Computed values

We ran r2SCAN+rVV10 on monolayer H-terminated Ge(110) (one H per top Ge atom) after uptake of a further 4.4 H atoms per nm² (1.36 nm² cell) (remark: a rebuilt layer, which a real surface needn't reach; from a provisional projection) and found that its mean ICOHP of the intact back bonds to Ge before the modification (surface Ge bonded to 1 H of the added atoms) is -5.28 eV and its mean ICOHP of the intact back bonds to Ge after the modification (surface Ge bonded to 1 H of the added atoms) is -5.32 eV.